Calculated properties

HSE06 hybrid DFT run on YTi₂O₅(010) slab [Pmmn], top layer O, then Ti, from the bulk band edges finished: electron affinity = 1.96 eV